{"compound": "trigonal RbAgSbCl6", "space_group": "P312, No. 149", "method": "r²SCAN+rVV10", "electron effective mass for density of states calculations [m_0]": 10, "effective conduction band density of states (300 K) [cm⁻³]": 8.5e+20, "energy separation to the next conduction band of the same spin [eV]": 3.41, "m_dh* [m_0]": 23, "valence-band effective DOS at 300 K [cm⁻³]": 2.8e+21, "splitting between the top valence band and the next same-spin band [eV]": 0.25}
{"compound": "monoclinic BaTiO3", "space_group": "P21/m, No. 11", "method": "r²SCAN", "electron effective mass for density of states calculations [m_0]": 4.6, "effective conduction band density of states (300 K) [cm⁻³]": 2.5e+20, "spacing of the two lowest CBs [eV]": 0.22, "m_h [m_0]": 2.2, "m_dh* [m_0]": 4.1, "valence-band effective DOS at 300 K [cm⁻³]": 2.1e+20}
{"compound": "tetragonal CsDyTe4", "space_group": "P4/nbm, No. 125", "method": "r²SCAN+rVV10", "electron effective mass for density of states calculations [m_0]": 2.4, "effective conduction band density of states (300 K) [cm⁻³]": 9e+19, "spacing of the two lowest CBs [eV]": 0.00, "m_h [m_0]": 0.39, "m_dh* [m_0]": 0.94, "valence-band effective DOS at 300 K [cm⁻³]": 2.3e+19}
{"compound": "triclinic ZnAuO2", "space_group": "P-1, No. 2", "method": "r²SCAN", "electron effective mass for density of states calculations [m_0]": 0.88, "effective conduction band density of states (300 K) [cm⁻³]": 2.1e+19, "spacing of the two lowest CBs [eV]": 2.19, "m_h [m_0]": 0.75, "m_dh* [m_0]": 1.2, "valence-band effective DOS at 300 K [cm⁻³]": 3.4e+19}
{"compound": "AgCd2GaSe4", "space_group": "Cm", "method": "r²SCAN+rVV10", "electron effective mass for density of states calculations [m_0]": 0.080, "effective conduction band density of states (300 K) [cm⁻³]": 5.7e+17, "spacing of the two lowest CBs [eV]": 1.31, "m_h [m_0]": 0.50, "m_dh* [m_0]": 1.3, "valence-band effective DOS at 300 K [cm⁻³]": 3.6e+19}
{"compound": "monoclinic Rb2CeTe3", "space_group": "C2/m, No. 12", "method": "r²SCAN+rVV10", "electron effective mass for density of states calculations [m_0]": 31, "effective conduction band density of states (300 K) [cm⁻³]": 4.4e+21, "spacing of the two lowest CBs [eV]": 0.00, "m_h [m_0]": 3.5, "m_dh* [m_0]": 11, "valence-band effective DOS at 300 K [cm⁻³]": 9.3e+20}
{"compound": "C7H7ClN2O3", "space_group": "C2/c", "method": "r²SCAN+rVV10", "electron effective mass for density of states calculations [m_0]": 6.3, "effective conduction band density of states (300 K) [cm⁻³]": 4e+20, "spacing of the two lowest CBs [eV]": 0.00, "m_dh* [m_0]": 24, "valence-band effective DOS at 300 K [cm⁻³]": 3e+21, "ΔE(VB1–VB2) [eV]": 0.00}
{"compound": "orthorhombic IrPSe", "space_group": "Pbca, No. 61", "method": "r²SCAN", "electron effective mass for density of states calculations [m_0]": 1.9, "effective conduction band density of states (300 K) [cm⁻³]": 6.3e+19, "spacing of the two lowest CBs [eV]": 0.00, "m_h [m_0]": 0.64, "m_dh* [m_0]": 1.1, "valence-band effective DOS at 300 K [cm⁻³]": 2.9e+19}
{"compound": "K3Pu(BO3)2", "space_group": "C2/m", "method": "r²SCAN", "electron effective mass for density of states calculations [m_0]": 3.1, "effective conduction band density of states (300 K) [cm⁻³]": 1.3e+20, "energy separation to the next conduction band of the same spin [eV]": 0.09, "energy offset to the CBM of the other spin channel [eV]": 0.31, "m_dh* [m_0]": 24, "valence-band effective DOS at 300 K [cm⁻³]": 3e+21}
{"compound": "C2H7AsO2", "space_group": "C2/c", "method": "r²SCAN+rVV10", "electron effective mass for density of states calculations [m_0]": 0.50, "effective conduction band density of states (300 K) [cm⁻³]": 9e+18, "spacing of the two lowest CBs [eV]": 1.15, "m_h [m_0]": 5.0, "m_dh* [m_0]": 8.9, "valence-band effective DOS at 300 K [cm⁻³]": 6.7e+20}
{"compound": "Ra2BiTaO6", "space_group": "R-3", "method": "r²SCAN", "electron effective mass for density of states calculations [m_0]": 1.9, "effective conduction band density of states (300 K) [cm⁻³]": 6.7e+19, "spacing of the two lowest CBs [eV]": 0.16, "m_h [m_0]": 0.40, "m_dh* [m_0]": 0.91, "valence-band effective DOS at 300 K [cm⁻³]": 2.2e+19}
{"compound": "SrHgSiS4", "space_group": "Ama2", "method": "r²SCAN+rVV10", "electron effective mass for density of states calculations [m_0]": 2.7, "effective conduction band density of states (300 K) [cm⁻³]": 1.1e+20, "spacing of the two lowest CBs [eV]": 0.28, "m_h [m_0]": 0.69, "m_dh* [m_0]": 0.92, "valence-band effective DOS at 300 K [cm⁻³]": 2.2e+19}
{"compound": "monoclinic K2LaHoS4", "space_group": "P2/m, No. 10", "method": "r²SCAN+rVV10", "electron effective mass for density of states calculations [m_0]": 0.88, "effective conduction band density of states (300 K) [cm⁻³]": 2.1e+19, "spacing of the two lowest CBs [eV]": 0.08, "m_h [m_0]": 1.1, "m_dh* [m_0]": 1.5, "valence-band effective DOS at 300 K [cm⁻³]": 4.7e+19}
{"compound": "In2GaBr3", "space_group": "Immm", "method": "r²SCAN+rVV10", "electron effective mass for density of states calculations [m_0]": 0.46, "effective conduction band density of states (300 K) [cm⁻³]": 7.8e+18, "spacing of the two lowest CBs [eV]": 1.16, "m_h [m_0]": 0.31, "m_dh* [m_0]": 0.52, "valence-band effective DOS at 300 K [cm⁻³]": 9.3e+18}
{"compound": "triclinic C12H24MnN6O8", "space_group": "P-1, No. 2", "method": "r²SCAN+rVV10", "electron effective mass for density of states calculations [m_0]": 5.5, "effective conduction band density of states (300 K) [cm⁻³]": 3.3e+20, "energy separation to the next conduction band of the same spin [eV]": 0.13, "energy offset to the CBM of the other spin channel [eV]": 0.04, "m_h [m_0]": 4.4, "m_dh* [m_0]": 4.3}
{"compound": "monoclinic C14H9Cl2NO", "space_group": "P21, No. 4", "method": "r²SCAN+rVV10", "electron effective mass for density of states calculations [m_0]": 6.1, "effective conduction band density of states (300 K) [cm⁻³]": 3.8e+20, "spacing of the two lowest CBs [eV]": 0.00, "m_dh* [m_0]": 22, "valence-band effective DOS at 300 K [cm⁻³]": 2.6e+21, "ΔE(VB1–VB2) [eV]": 0.00}
{"compound": "hexagonal Ca3SbBO3", "space_group": "P63/mmc, No. 194", "method": "r²SCAN", "electron effective mass for density of states calculations [m_0]": 1.8, "effective conduction band density of states (300 K) [cm⁻³]": 6.3e+19, "spacing of the two lowest CBs [eV]": 0.03, "m_h [m_0]": 1.6, "m_dh* [m_0]": 2.5, "valence-band effective DOS at 300 K [cm⁻³]": 1e+20}
{"compound": "rhombohedral Rb2MgNp3O12", "space_group": "R-3m, No. 166", "method": "r²SCAN", "electron effective mass for density of states calculations [m_0]": 28, "effective conduction band density of states (300 K) [cm⁻³]": 3.7e+21, "energy separation to the next conduction band of the same spin [eV]": 0.00, "energy offset to the CBM of the other spin channel [eV]": 0.00, "m_dh* [m_0]": 22, "valence-band effective DOS at 300 K [cm⁻³]": 2.6e+21}
{"compound": "rhombohedral KErSe2", "space_group": "R-3m, No. 166", "method": "r²SCAN+rVV10", "electron effective mass for density of states calculations [m_0]": 1.3, "effective conduction band density of states (300 K) [cm⁻³]": 3.9e+19, "spacing of the two lowest CBs [eV]": 2.39, "m_h [m_0]": 0.68, "m_dh* [m_0]": 1.3, "valence-band effective DOS at 300 K [cm⁻³]": 3.9e+19}
{"compound": "triclinic SrTi11O20", "space_group": "P-1, No. 2", "method": "r²SCAN+U", "electron effective mass for density of states calculations [m_0]": 7.2, "effective conduction band density of states (300 K) [cm⁻³]": 4.8e+20, "energy separation to the next conduction band of the same spin [eV]": 0.01, "m_dh* [m_0]": 12, "valence-band effective DOS at 300 K [cm⁻³]": 9.9e+20, "splitting between the top valence band and the next same-spin band [eV]": 0.08}
{"compound": "triclinic BaCuP2O7", "space_group": "P-1, No. 2", "method": "r²SCAN", "electron effective mass for density of states calculations [m_0]": 15, "effective conduction band density of states (300 K) [cm⁻³]": 1.4e+21, "energy separation to the next conduction band of the same spin [eV]": 0.00, "m_dh* [m_0]": 22, "valence-band effective DOS at 300 K [cm⁻³]": 2.7e+21, "splitting between the top valence band and the next same-spin band [eV]": 0.02}
{"compound": "HgCdS2", "space_group": "Pna21", "method": "r²SCAN+rVV10", "electron effective mass for density of states calculations [m_0]": 0.091, "effective conduction band density of states (300 K) [cm⁻³]": 6.9e+17, "spacing of the two lowest CBs [eV]": 1.49, "m_h [m_0]": 1.0, "m_dh* [m_0]": 1.6, "valence-band effective DOS at 300 K [cm⁻³]": 4.9e+19}
{"compound": "orthorhombic RbNa2GaO3", "space_group": "Cmcm, No. 63", "method": "r²SCAN", "electron effective mass for density of states calculations [m_0]": 0.37, "effective conduction band density of states (300 K) [cm⁻³]": 5.6e+18, "spacing of the two lowest CBs [eV]": 3.03, "m_h [m_0]": 6.0, "m_dh* [m_0]": 5.7, "valence-band effective DOS at 300 K [cm⁻³]": 3.4e+20}
{"compound": "tetragonal CeCm(PO4)2", "space_group": "I-4m2, No. 119", "method": "r²SCAN+U", "electron effective mass for density of states calculations [m_0]": 13, "effective conduction band density of states (300 K) [cm⁻³]": 1.1e+21, "energy separation to the next conduction band of the same spin [eV]": 0.02, "energy offset to the CBM of the other spin channel [eV]": 0.90, "m_dh* [m_0]": 22, "valence-band effective DOS at 300 K [cm⁻³]": 2.5e+21}
{"compound": "trigonal CeMn(PO4)2", "space_group": "P-3m1, No. 164", "method": "r²SCAN+U", "electron effective mass for density of states calculations [m_0]": 15, "effective conduction band density of states (300 K) [cm⁻³]": 1.4e+21, "energy separation to the next conduction band of the same spin [eV]": 0.00, "energy offset to the CBM of the other spin channel [eV]": 0.18, "m_h [m_0]": 3.9, "m_dh* [m_0]": 5.9}
{"compound": "KNaMnSi4O10", "space_group": "P-1", "method": "r²SCAN+U", "electron effective mass for density of states calculations [m_0]": 0.53, "effective conduction band density of states (300 K) [cm⁻³]": 9.6e+18, "energy separation to the next conduction band of the same spin [eV]": 1.54, "m_h [m_0]": 18, "m_dh* [m_0]": 13, "valence-band effective DOS at 300 K [cm⁻³]": 1.2e+21}
{"compound": "orthorhombic CsLuZnSe3", "space_group": "Cmcm, No. 63", "method": "r²SCAN+rVV10", "electron effective mass for density of states calculations [m_0]": 0.79, "effective conduction band density of states (300 K) [cm⁻³]": 1.8e+19, "spacing of the two lowest CBs [eV]": 0.34, "m_h [m_0]": 0.62, "m_dh* [m_0]": 1.1, "valence-band effective DOS at 300 K [cm⁻³]": 2.8e+19}
{"compound": "monoclinic SrHfS3", "space_group": "P21/m, No. 11", "method": "r²SCAN", "electron effective mass for density of states calculations [m_0]": 0.84, "effective conduction band density of states (300 K) [cm⁻³]": 1.9e+19, "spacing of the two lowest CBs [eV]": 0.34, "m_h [m_0]": 1.0, "m_dh* [m_0]": 1.7, "valence-band effective DOS at 300 K [cm⁻³]": 5.7e+19}
{"compound": "monoclinic Na5MoO5", "space_group": "C2/m, No. 12", "method": "r²SCAN+U", "electron effective mass for density of states calculations [m_0]": 11, "effective conduction band density of states (300 K) [cm⁻³]": 9.3e+20, "energy separation to the next conduction band of the same spin [eV]": 0.00, "m_h [m_0]": 4.8, "m_dh* [m_0]": 8.1, "valence-band effective DOS at 300 K [cm⁻³]": 5.8e+20}
{"compound": "orthorhombic ClF3", "space_group": "Pnma, No. 62", "method": "r²SCAN+rVV10", "electron effective mass for density of states calculations [m_0]": 12, "effective conduction band density of states (300 K) [cm⁻³]": 1e+21, "spacing of the two lowest CBs [eV]": 0.00, "m_h [m_0]": 6.0, "m_dh* [m_0]": 12, "valence-band effective DOS at 300 K [cm⁻³]": 1.1e+21}
{"compound": "monoclinic Ba3OSe2", "space_group": "C2/c, No. 15", "method": "r²SCAN+rVV10", "electron effective mass for density of states calculations [m_0]": 2.1, "effective conduction band density of states (300 K) [cm⁻³]": 7.8e+19, "spacing of the two lowest CBs [eV]": 0.00, "m_h [m_0]": 3.9, "m_dh* [m_0]": 8.7, "valence-band effective DOS at 300 K [cm⁻³]": 6.4e+20}
{"compound": "CsCl-type RbBr", "method": "r²SCAN+rVV10", "electron effective mass for density of states calculations [m_0]": 0.32, "effective conduction band density of states (300 K) [cm⁻³]": 4.6e+18, "spacing of the two lowest CBs [eV]": 1.05, "m_h [m_0]": 1.3, "m_dh* [m_0]": 4.3, "valence-band effective DOS at 300 K [cm⁻³]": 2.2e+20}